formula & space group & case & method & remark & result \\
\hline
Ba2MnZn2As2O2 & I4/mmm & +1% biaxial strain in the (001) plane & TM & - & electronic DOS in a window of about ±0.2 eV centered on the Fermi energy 0.087 states/eV per atom; electron spin polarization in an energy window around E$_{F}$ 6.58 %; largest atomic spin magnetic moment 4.282 Bohr magnetons \\
AuCd-type MoPt & - & -0.5% uniaxial strain along [001] & GGA-PBEsol & - & electronic DOS in a window of about ±0.2 eV centered on the Fermi energy 0.744 states/eV per atom; avg. Fermi velocity v$_{F}$ 3.699 10⁵ m/s; strain energy E$_{s}$ 0.552 meV atom⁻¹; uniaxial stress (tension positive) -2.206 GPa \\
LuScAu$_{2}$O$_{6}$ & P2/m, monoclinic & +4.5% biaxial strain in the (100) plane & r²SCAN & - & lowest zone-centre optic mode frequency (negative when imaginary) 37.12 cm⁻¹ \\
BaCdGaGe$_{2}$ & I-4m2, tetragonal & - & r2SCAN+SOC & - & E$_{f}$ -0.37 eV atom⁻¹ \\
BaY2S3 & P-3m1 & - & GGA-PBEsol & doubtful & out-of-plane (c-axis) ρλ product 24.26 10⁻¹⁶ Ω m² \\
Ga$_{4}$N$_{3}$As & Cm, monoclinic & - & vdW-DF3-opt2 & - & atomic volume 14.1 Å3/atom \\
EuMnCoP$_{2}$ & I-4m2, tetragonal & - & GGA-PBEsol & - & lowest zone-centre optic mode frequency (negative when imaginary) 133.5 cm⁻¹ \\
ScAgTe$_{2}$ & P-3m1, trigonal & - & HLE17 & - & calculated VBM–CBM gap 0.69 eV \\